Calculated properties

When a Si dangling bond (backed by one Ge, one O and one Si) near the interface of SiO2 on Si0.5Ge0.5(001) strained to Si (0.7 Å into the Si0.5Ge0.5 from interface 2, total charge 0, reaction: Si• + HF → Si-F + H) is calculated with DFT (r2SCAN) (remark: one path at one site in one model; the released atom ends up bonded, not free; an end point may not be fully relaxed; the path dips below its end; not checked against measurements), the formation energy of the final state from the neutral dangling bond and gas-phase HF is -0.76 eV.